orthorhombic InMoO4 (010) in Cmmm, 6.8 Å thin film by vdW-DF-C09 => largest single-site spin moment (m_max) 0.527 μB
Cd3STe2 in P3m1, neutral Te vacancy (site 4 of 4), 48-atom cell by DFT-r2SCAN => average displacement of first-nearest-neighbor atoms away from the defect site -0.347 Å, maximum displacement of a host atom from its unrelaxed position 0.633 Å
orthorhombic AgNaO in Cmme, Ag-site Co (Co_Ag), 1/8 substitution by DFT-r2SCAN => total magnetization of the cell 2 μB, largest single-site spin moment (m_max) 1.810 μB
monoclinic AlInSb2 (010) in Cm, 8.4 Å thin film by r²SCAN+D3(BJ) (remark: doubtful) => DOS within ~0.2 eV of EF 0.329 states/eV per atom